DFT results

According to rev-vdW-DF2, an ordered monolayer of the thiol C4H10S (R-SH → RS* + ½ H2, R = butyl) on clean RuAl(110) surface (surface density 3.99 molecules per nm², 1 in each cell) (remark: this kind of calculation missed its lab check; r2SCAN+rVV10's magnetism here may be an artefact) has a monolayer thickness (top atom of the uncoated surface to top atom of the molecules, excluding H) of 5.7 Å.

At the rev-vdW-DF2 level, an ordered monolayer of the phosphonic acid C12H24F3O3P (R-PO(OH)2 → RPO3H* + ½ H2, R = 12,12,12-trifluorododecyl) on bare Co(0001) (3.17 molecules per nm², 1 per cell) (remark: this kind of calculation missed its lab check) shows a monolayer thickness (top atom of the uncoated surface to top atom of the molecules, excluding H) of 12.3 Å.